compound	symmetry	system	method	result
trigonal WMoSTe3	P3m1	(0001) plane strained biaxially by +2.4%, remaining dimensions unchanged	rev-vdW-DF2	mean nearest-neighbour (NN) spacing 2.653 angstrom; shortest Mo nearest-neighbour distance 2.479 angstrom; maximum first-shell Mo–neighbour separation r_max 2.750 angstrom
orthorhombic Nb2TiVSi4	Pmm2	uniaxially strained by +2.4% along [100]	GGA-PBEsol	maximum first-shell V–neighbour separation r_max 2.850 angstrom; average lateral strain -1.266 %